Calculated properties

Crystal	Case	Functional	Remark	Median energy of its other sites above the most stable [eV]
additional O atom in a-W50Si20N30	averaged over the simulated samples	r2SCAN on a learned potential's geometries	a learned potential made the glass; too high, as those sites weren't relaxed in DFT	2.27